Simulation summary

Q: What does r2SCAN+rVV10 give for CuNi(OH)2F2 (P21)?
A: The magnetization M is 0.0 μ_B/atom.

Q: What does r2SCAN meta-GGA give for TlHg2GaSe4 (I222)?
A: The magnetization M is 0.0 μ_B/atom.

Q: What does r2SCAN+rVV10 give for TlMgBrCl2 (P4/mbm)?
A: The magnetization M is 0.0 μ_B/atom.

Task: estimate the DFT (PBE) result for D03 YMg3.
Answer: magnetization M 0.0 μ_B/atom

Task: estimate the DFT (PBE) result for lithium hexafluororhodate(IV) (P42/mnm).
Answer: magnetization M 0.1 μ_B/atom

Q: What does DFT (PBE) give for ReON (R3m)?
A: The magnetization M is 0.0 μ_B/atom.

Q: What does DFT (PBE) give for LaReN2 (I-42d)?
A: The magnetization M is 0.0 μ_B/atom.

Q: What does r2SCAN meta-GGA give for TiAsTe (Immm)?
A: The magnetization M is 0.0 μ_B/atom.

Task: estimate the r2SCAN meta-GGA result for Cd3FeSe4 (P-4m2).
Answer: magnetization M 0.0 μ_B/atom

Q: What does HSE06 hybrid DFT give for LuAlO3 (C2/m)?
A: The magnetization M is 0.0 μ_B/atom.

Q: What does r2SCAN meta-GGA give for KSrGa2Sn2 (P63/mmc)?
A: The magnetization M is 0.0 μ_B/atom.

Task: estimate the r2SCAN+D4 result for POF3 (P21/c).
Answer: magnetization M 0.0 μ_B/atom